Simulation summary

We ran DFT (PBEsol) on the band of the Si-O stretch of OH bonded to Si (mixed with the motion of the slab's own bonds; 3 modes per cell) at the reacting site after the step O-HfCl3* + O → O-HfOCl2* + Cl (earlier: HfCl4 binds at O-H and loses Cl as HCl) on α-cristobalite SiO2(101) with 4.9 single silanols per nm² (1.6 nm² cell) (remark: such values missed their lab check in r2SCAN+rVV10; the product may have lower forms) and found that its intensity-weighted mean harmonic frequency is 973 cm⁻¹.